| Crystal | Symmetry | Functional | Maximum spin magnetic moment on a single atom [μ_B] |
|---|---|---|---|
| TaNiF6 | C2/m | rev-vdW-DF2 | 0.993 |